Simulation summary

With PBEsol ΔSCF on r²SCAN+rVV10 geometries, we obtain for a C atom (in C8H13HfO; bonded to 3 C and Hf) of the adsorbed product of the step O-H* + Hf(MeCp)2Me(OMe) → O-Hf(MeCp)Me(OMe)* + MeCpH on (101) face of alpha-cristobalite SiO2 carrying 4.9 hydroxyls per square nanometre as single silanols (0.61 nm⁻² coverage) (remark: its lab check passed, but had no case like this; the product may have lower forms) an EB(C 1s) (adsorbate-free surface E_vac = 0, calibrated to one experimental line) of 290.43 eV. Calculations on an O atom (bonded to 3 In and 1 Ga; 3.08 Å from the defect) at interstitial H (charge -1; as a hydroxyl; nearest metals Zn at 2.4 Å, Zn at 2.4 Å, Ga at 2.5 Å, In at 2.9 Å and Ga at 2.9 Å) in low-density amorphous InGaZnO4 (5.53 g/cm³) with DFT (r2SCAN) (remark: not checked against measurements; a learned potential made the glass; metals trap two of the electrons, and in HSE06 such forms are almost never as stable as charge +1; includes a lasting rearrangement of the glass; without the cell's charged background, about 0.2 eV higher per unit of positive charge; with the core hole its sign may differ) yield an initial-state oxygen 1s core-electron binding energy minus its mean value in the film without defects of 0.30 eV and an O 1s binding energy shift in the initial-state approximation, relative to the same atom without the defect of 0.06 eV.